1. CaIrGeSi2 (I4mm): r²SCAN Si quadrupolar asymmetry parameter η_Q 0.13
2. Sc₂RhPtAl₄ (Amm2, #38): r²SCAN Rh quadrupolar asymmetry parameter η_Q 0.20, electric field gradient V_zz at Pt 12.1 ×10²¹ V/m², Pt quadrupolar asymmetry parameter η_Q 0.72
3. YAu₃Zn₉ (C2/m, #12): r²SCAN Y quadrupolar asymmetry parameter η_Q 0.00
4. Ba₂AgSb (Amm2, #38): r²SCAN+rVV10 Sb quadrupolar asymmetry parameter η_Q 0.17
5. Ba₂Pt₃AuIn₄ (P4̄m2, #115): r²SCAN Ba quadrupolar asymmetry parameter η_Q 0.22, electric field gradient V_zz at Au 23.5 ×10²¹ V/m², Au quadrupolar asymmetry parameter η_Q 0.00
6. Pd₄Pt₄Ga (I4/mmm, #139): r²SCAN Pd quadrupolar asymmetry parameter η_Q 0.81, electric field gradient V_zz at Pt -1.07 ×10²¹ V/m², Pt quadrupolar asymmetry parameter η_Q 0.99
7. Nb2IrSi2 (P4/mbm): r²SCAN Si quadrupolar asymmetry parameter η_Q 0.36
8. Li₆NI₃ (I4/m, #87): r²SCAN N quadrupolar asymmetry parameter η_Q 0.00